Calculated properties

Crystal	Case	Method	Remark	Frozen-atom removal energy (to take neutral SiCl far away with every atom frozen) [eV]
H-passivated Si(111) (initially one H per top-layer Si) with HCl added at a coverage of 0.9 nm⁻²	recoil ejection of SiCl from the surface, whole SiCl group kicked along the outward surface normal, 3 Si–Si bonds to the surface, group's Si atom 2.24 Å below the topmost atom, 1.15 nm² cell, 0 K	HSE06 on r²SCAN geometries	the same calculation in r2SCAN missed its lab check on differences between elements' cohesive energies	6.42